PBE predicts that Al4CuPt (P4/mmm, no. 123) (at a pressure of 4 GPa) has a mean atomic volume of 16.6 Å^3/atom. MACE-MPA-0 (machine-learned potential) gives Zn4Hg4S5Se3 (Cm, no. 8) (uniaxial strain ε = +3% along [100]) a strain energy E_s of 4.119 meV per atom and a σ (uniaxial, tension positive) of 1.807 GPa. PBE gives CoTiLa2S6 (Fm-3m, no. 225) a magnetic moment per atom of 0.08 μB/atom. WC predicts that Zn6S5Se (P3m1, no. 156) has a formation enthalpy of -0.80 eV per atom.